1. Rb2K3OsO6 (C2/m): r²SCAN shifted to the HSE06 gap refractive index n (λ → ∞) 2.16, high-frequency dielectric constant ε_∞ 4.68, real refractive index (589 nm) 1.90, long-wavelength refractive-index anisotropy 0.308, optical birefringence at 589 nm 0.669, lowest photon energy with direct absorption coefficient α_dir ≥ 1 μm⁻¹ 1.48 eV
2. PbY₂Br₂ (R3̄m, rhombohedral): r²SCAN+rVV10 closest Y–Br contact distance 2.98 angstrom, closest Pb–Y contact distance 3.03 angstrom